When the (10-12) surface of RbCu3Te2 [P-3m1] is calculated with r2SCAN meta-GGA, the surface energy is 0.24 J/m2.